First-principles data

We ran r2SCAN on orthorhombic yttrium oxide in Pbca, #61 and found that its lowest optical phonon at the zone centre (negative if imaginary) is 66.55 cm⁻¹, its mean electronic relative permittivity is 3.934 and its long-wavelength refractive index (mean over directions) is 1.983. Experiment gives Y2O3 (Ia-3) an electronic permittivity of 3.64 and a refractive index of 1.92 (average index).
When monoclinic Ba2SrCaSe3S in C2/m, #12 (C2/m order with 50% unlike pairs) is calculated with PBEsol, the energy of formation is -2.1 eV/atom.
When monoclinic Rb2K2AuBr2Cl in P2/m, #10 is calculated with PBEsol, the volume is 37 Å³/atom.
We ran PBEsol on trigonal lanthanum rhodium oxide LaRh2O6 in P-31m, #162 (+2.4% biaxial strain in the (10-10) plane, other dimensions held) and found that its density of states within about 0.2 eV of the Fermi level is 0.531 states/eV per atom, its spin polarisation near the Fermi level is -10.02 %, its largest spin moment on one atom is 0.765 μB, its energy relative to the unstrained cell is 12.51 meV/atom and its mean in-plane stress, positive in tension is 6.486 GPa.
We ran HSE06 on orthorhombic lead tin magnesium telluride PbSnMgTe3 in Imm2, #44 and found that its energy of formation is -0.5 eV/atom.
We ran r2SCAN on cubic magnesium iron hydride in Fm-3m, #225 (+2.25% shear strain between [110] and [001]) and found that its theoretical smallest direct gap is 2.441 eV.
When CuAgIrBr6 in R3 is calculated with optPBE-vdW, the density of states within about 0.2 eV of the Fermi level is 0.894 states/eV per atom.
When tetragonal intermetallic V2CrMn in P4/mmm, #123 is calculated with PET-OMat-S (machine-learned potential) (remark: without LO-TO splitting), the top optical phonon is 321 cm-1.